GAM predicts that Ba2Nb2Se2OF2 (I4/mmm, no. 139) has an E_form of -1.87 eV atom⁻¹.